Computed values

compound; space group; theory; remark; result
Cd2Hg2MgZn5Se10; Pm; r²SCAN50; doubtful: it includes the strain energy of another functional's geometry; energy of mixing ΔE_mix (reference states: CdHgZn3Se5 and CdHgMg3Se5, both in space group R3m) 2.849 meV per atom
Rh2AgZn3; Cmmm; HSE06 hybrid DFT; -; D(E) averaged from about 0.2 eV below to about 0.2 eV above E_F 0.120 states/eV per atom